HSE06 run on MgYCuP₂(112̄0) slab [P3m1, No. 156], 4.0 Å slab finished: calculated band-gap energy = 1.98 eV
MGGAC run on InAlSe₃ [Cc, No. 9] finished: electron effective mass = 0.28 m_0